Computed values

| Formula | Space group | Case | experiment | Method | Remark | Result |
|---|---|---|---|---|---|---|
| hexagonal Sb<sub>2</sub>Te | - | - | - | r²SCAN+rVV10 | doubtful | N(E) within ~0.2 eV of E<sub>F</sub> 0.091 states/eV per atom |
| CuH | P63mc | +2% biaxial strain in the (10-10) plane | unstrained CuH (wurtzite (B4), P63mc): density = 6.38 g/cm³; unstrained CuH (wurtzite, P63mc): a = 2.899, c = 4.623 Å | GGA-PBEsol | - | lattice constant c 4.589 Å; calculated density 6.769 g/cc; mean nearest-neighbor separation 1.716 Å; shortest H nearest-neighbour distance 1.716 Å; longest H bond length in the first coordination shell 1.735 Å; lattice strain Δd/d<sub>0</sub> of the (10-10) planes -2.321 % |
| YScIn<sub>2</sub>N<sub>4</sub> | R-3m, no. 166 | uniaxial strain ∥ [11-20]: -4.5%, transverse dimensions constant | - | r2SCAN meta-GGA | without LO-TO splitting | highest-frequency Γ mode without LO–TO splitting 636 cm⁻¹ |
| Ti2Fe2Hf2Ge5 | Ibam | - | - | GGA-PBE | - | cell volume per atom 15.7 Å³/atom |
| MoReS<sub>2</sub>Se<sub>2</sub> | Pm, no. 6 | +1.2% (001) biaxial strain | - | PBE+D3(BJ) | - | cell volume per atom 18.8 Å³/atom |
| HfSe2 | P-3m1 | on the lattice of HfS2 | - | GGA-PBE | - | N(E) within ~0.2 eV of E<sub>F</sub> 0.121 states/eV per atom |
| TiNb<sub>2</sub>N<sub>3</sub> | C2/m, no. 12 | - | - | SevenNet-l3i5 (machine-learned potential) | - | E<sub>f</sub> -1.20 eV/atom |
| Ba<sub>2</sub>MnCrO<sub>6</sub> | P4/mmm, no. 123 | - | - | MACE-MPA-0 (machine-learned potential) | not the ground state; without LO-TO splitting | highest-frequency Γ mode without LO–TO splitting 544 cm⁻¹ |
| ordered In<sub>0.75</sub>Ga<sub>0.25</sub>N | Pm, no. 6 | strained +1.2% in shear between [010] and [100] | - | CHGNet 0.3.0 (machine-learned potential) | - | minimum optical phonon frequency ω<sub>min</sub> at the Γ point (imaginary modes negative) 68.65 cm⁻¹ |
| NbWMoS<sub>6</sub> | Cm, no. 8 | -1.5% (010) biaxial strain | - | GFN1-xTB (tight binding) | - | cell volume per atom 16.3 Å³/atom |
| CdCl<sub>2</sub> | P-4m2, no. 115 | - | CdCl2 (R-3m): refractive index = 1.85 (at 589 nm, middle principal value) | PBE+D2 | - | average high-frequency dielectric constant 3.214; isotropically averaged refractive index n(λ → ∞) 1.793; birefringence Δn (n<sub>e</sub> − n<sub>o</sub>) -0.070 |
| Zr<sub>2</sub>NiZnGe<sub>2</sub> | Immm, no. 71 | -2.4% (010) biaxial strain | - | GGA-PBEsol | - | longest Ni bond length in the first coordination shell 2.965 Å; lattice strain Δd/d<sub>0</sub> of the (010) planes 1.957 % |